Simulation summary

| crystal | symmetry | system | method | remark | result | experimental value |
|---|---|---|---|---|---|---|
| NaInSTe | Pmm2 | on the lattice of NaBiSTe | PBE | doubtful | density of electronic states g(E) within roughly 0.4 eV on either side of the Fermi level 0.470 states/eV per atom | - |
| Ge5Si2C3 | Cm | - | PET-MAD-S 1.6 (machine-learned potential) | - | V/N 14.1 A^3/atom | - |
| Li3Zn2 | R-3m | - | r2SCAN | doubtful | lattice parameter c 13.61 Å | - |
| GeBiSbS4 | I-4m2 | at 2 GPa | PBEsol | - | V/N 22.4 A^3/atom | - |
| Ge2ScSb3Se8 | C222 | - | MACE-MPA-0 (machine-learned potential) | without LO-TO splitting | highest phonon wavenumber at q = 0 (without LO–TO splitting) 181 cm-1 | - |
| La2Mn2O3Se2 | I4/mmm | -2% uniaxial strain along [100] | r2SCAN | - | V/N 17.9 A^3/atom | - |
| ordered Ga0.5Al0.5N | F-43m | - | MACE-MPA-0 (machine-learned potential) | - | formation energy -0.99 eV atom⁻¹ | - |
| MgCuZn4O6 | P3m1 | - | MACE-MPA-0 (machine-learned potential) | - | bulk elastic modulus 128 GPa | - |
| Ti3TaAl8 | Imm2 | +2% biaxial strain in the (010) plane | r2SCAN | - | density of electronic states g(E) within roughly 0.4 eV on either side of the Fermi level 0.451 states/eV per atom; strain energy 9.023 meV per atom; average in-plane stress (tensile positive) 4.580 GPa | - |
| KMgCrF6 | Imma | - | PBE+U | - | cell parameter a 7.231 Å; length of lattice vector b 7.363 Å; lattice parameter c 10.43 Å | - |
| C15 CaIr2 | Fd-3m | - | vdW-DF2 | - | V/N 19.7 A^3/atom | - |
| ordered Ga0.25Al0.75N | Cm | -0.5% biaxial strain in the (001) plane | PBEsol | - | cell parameter a 11.39 Å; length of lattice vector b 3.115 Å; lattice parameter c 5.425 Å; density 4.040 g/cm³; mean distance to the closest neighbouring atom 1.893 Å; min. Ga–1NN distance 1.929 Å | - |
| Sn2PbP2 | P-4m2 | - | PET-MAD-S 1.6 (machine-learned potential) | without LO-TO splitting | highest phonon wavenumber at q = 0 (without LO–TO splitting) 205 cm-1 | - |
| ordered CaBr0.5I1.5 | P3m1 | - | PBE+D3(BJ) | - | elastic tensor component C13 7.81 GPa; elastic tensor component C33 18.85 GPa; elastic tensor component C44 5.45 GPa; Poisson's ratio (Voigt–Reuss–Hill average) 0.271 | - |
| ordered ZnS0.2Se0.4Te0.4 | R3m | +2.4% uniaxial strain along [11-20], other dimensions held | PBE | - | mean distance to the closest neighbouring atom 2.492 Å; min. Te–1NN distance 2.616 Å; maximum first-shell bond length around tellurium 2.678 Å | - |
| PbCr4O9 | P2/c | - | PBE+U | - | formation energy -1.84 eV atom⁻¹ | - |
| ordered Mg0.5Zn0.5Cl2 | P-4m2 | +1% uniaxial strain along [110] | LAK | doubtful | hole eff. mass (directional harmonic avg.) 1.781 m_e | - |
| ZrMoS4 | - | two-dimensional crystal, +1.2% biaxial strain in its plane | PET-OMat-S (machine-learned potential) | - | strain energy 3.752 meV per atom; mean in-plane 2D stress (positive = tensile) 1.482 N/m | - |
| molybdenum(IV) sulfide | - | two-dimensional crystal, -2.4% biaxial strain in its plane | PBEsol | - | mean distance to the closest neighbouring atom 2.376 Å; thickness d from the bottommost to the topmost atom 3.172 Å; min. S–1NN distance 2.376 Å; maximum first-shell bond length around sulfur 2.376 Å | - |
| ZrWHfC3 | P3m1 | - | PET-OMAD-S (machine-learned potential) | - | elastic tensor component C44 205.8 GPa | - |
| CoPtPdMn | Pmmm | - | PBEsol | not the ground state | magnetization M 1.50 μB per atom | - |
| ordered VSe0.5Te0.5 | C2/m | - | PW91 | - | density of electronic states g(E) within roughly 0.2 eV on either side of the Fermi level 0.966 states/eV per atom; spin polarization around the Fermi energy 54.76 %; maximum spin magnetic moment on a single atom 2.021 μ_B | - |
| TiS2 | P-3m1 | on the lattice of SnS2 | LDA | without LO-TO splitting | highest phonon wavenumber at q = 0 (without LO–TO splitting) 282 cm-1 | - |
| calcite-type InBO3 | R-3c | - | PBEsol | - | density 5.484 g/cm³; mean distance to the closest neighbouring atom 1.540 Å; cell parameter a 4.856 Å; lattice parameter c 15.45 Å; average of the 6 shortest interatomic distances from the In site 2.171 Å | a = 4.823, c = 15.456 Å (calcite type) |
| Pt2GeSi | P4/mmm | at 8 GPa | PBE | - | V/N 14.9 A^3/atom | - |
| AuGa | Pnma | - | PBEsol | - | computed band gap 0.00 eV | band gap = 0 eV (B31, a metal, no gap) |
| HgBe3S2Se2 | Pmm2 | -2% biaxial strain in the (010) plane | PBEsol | - | computed minimum direct band gap 1.387 eV | - |
| ordered Sn0.4Ge0.3Si0.3 | Imm2 | +0.75% uniaxial strain along [001] | PBE | - | strain energy 0.298 meV per atom; uniaxial tensile stress (negative in compression) 0.489 GPa | - |
| CoPSe3 | R-3 | at 4 GPa | LDA | - | density of electronic states g(E) within roughly 0.2 eV on either side of the Fermi level 0.381 states/eV per atom | - |
| MnRu4 | R-3m | - | MACE-MPA-0 (machine-learned potential) | - | modulus of rigidity (Hill average) 154.3 GPa; VRH Young's modulus 380.6 GPa; elastic tensor component C11 471.5 GPa; elastic tensor component C12 123.3 GPa; elastic tensor component C13 115.6 GPa; elastic tensor component C33 489.2 GPa | - |
| CaZnHf2O6 | P4/mmm | - | MACE-MPA-0 (machine-learned potential) | - | formation energy -2.78 eV atom⁻¹ | - |
| PdNiGeSi | P4mm | -1.6% biaxial strain in the (100) plane | PET-OMat-S (machine-learned potential) | - | V/N 13.8 A^3/atom | - |